According to the study of a defect in HSE06 (with r2SCAN's lattice and size correction), the point defect Hf_Ga in Ga₃P₆N₁₃ (R3m) has a Hf's donor level below the conduction-band bottom, by HSE06 of 0.97 eV, a defect's acceptor level by HSE06, above the valence-band top of 3.91 eV and a defect's deepest level by HSE06, from the nearer band edge of 0.97 eV.